Calculated properties

B3 hafnium nitride, C-for-N substitution (CN), site fraction 1/16; MACE-MPA-0 (machine-learned potential); substitution energy: 1.38 eV